Task: estimate the LC-ωPBE-D3(BJ)/SMD//B3LYP-D4 with no outer waters and a literature proton hydration energy result for the aqueous half-reaction [Cu(CH4N2S)(H2O)5]²⁺ + e⁻ ⇌ [Cu(CH4N2S)(H2O)3]⁺ + 2 H2O (ligand, in any protonation state: thiourea) (remark: the same calculation in ωB97M-V/SMD missed its lab check; the method's mean absolute error on like measurements is 0.44 V; a structure keeps a stray imaginary mode).
Answer: standard redox potential (vs. SHE) 1.07 V